Simulation summary

compound, space group, case, method, distance between the W-W neighbours that the load stretches most (at 12.5% tensile strain) [Å], distance between the W-W neighbours that the load stretches most (at 15% tensile strain) [Å], distance between the W-W neighbours that the load stretches most (at 17.5% tensile strain) [Å]
W, Im-3m, "ordered alloy with Sb on 1 of 16 W sites, neutral W15Sb cell of symmetry Pm-3m, in tension along [100], other stresses relaxed", r2SCAN, 3.690, 3.784, 3.864